crystal; space group; functional; result
SnS2; P63mc; DFT-PBE; volume per atom 27.7 Å³/atom
Nd2FeAlO6; P2_1/m; r²SCAN+U; volume per atom 11.3 Å³/atom
BaCrSb; P4/nmm; r²SCAN+rVV10; "largest local moment 3.97 μB; net magnetization 0.00 T; absolute spin polarisation at the Fermi level 0.0 %; energy of the lowest non-ferromagnetic order relative to the ferromagnetic state -262.5 meV per magnetic atom"
La2NiAu; Pmma; DFT-r2SCAN; "volumetric mass density 8.76 g cm⁻³; ΔE vs. competing phases 17 meV per atom; E_coh per atom 4.55 eV per atom; Fermi-level density of states 0.79 per eV per atom"